Computed values

| formula | space group | case | method | result |
|---|---|---|---|---|
| Ni3C | R-3c | wavelength: 633, thickness: 10 | PBEsol | yellowness b* 5; chroma C* 5; share of sunlight that a flat surface absorbs 44 %; transmittance of daylight through a film 10 nm thick 30 %; width of the hyperbolic range of photon energy 0.00 eV; contrast of the reflectance between polarisations at 633 nm 9 points |
| cubic TbS | Pm-3m | wavelength: 633, thickness: 10 | PBEsol | yellowness b* -7; chroma C* 9; share of sunlight that a flat surface absorbs 53 %; transmittance of daylight through a film 10 nm thick 70 %; width of the hyperbolic range of photon energy 0.00 eV; contrast of the reflectance between polarisations at 633 nm 0 points |
| orthorhombic V$_{4}$W$_{3}$Al | Pmmm | wavelength: 633, thickness: 10 | PBEsol | yellowness b* 4; chroma C* 4; share of sunlight that a flat surface absorbs 35 %; transmittance of daylight through a film 10 nm thick 17 %; width of the hyperbolic range of photon energy 0.00 eV; contrast of the reflectance between polarisations at 633 nm 3 points |
| trigonal BaIn$_{2}$Ge$_{2}$ | P-3m1 | wavelength: 555, thickness: 200 | PBEsol | yellowness b* -1; chroma C* 4; share of sunlight that a flat surface absorbs 47 %; transmittance of daylight through a film 200 nm thick 0.00 %; width of the hyperbolic range of photon energy 0.00 eV; contrast of the reflectance between polarisations at 555 nm 10 points |